DFT results

Cu (Fm-3m), substitutional Mo-S pair (both on Cu sites), cell with 108 lattice sites, actual separation 2.38 Å, nominal site separation 2.53 Å, 4 mutual host neighbours
functional: r2SCAN
change in relaxation volume upon pair formation: -0.2 Å3
maximum host-atom displacement: 0.14 Å
QTAIM atomic charge q(Mo): 0.63 e
shortest Mo-Cu interatomic distance: 2.57 Å
distance of the molybdenum atom from its nominal lattice position: 0.08 Å
QTAIM atomic charge q(S): -0.77 e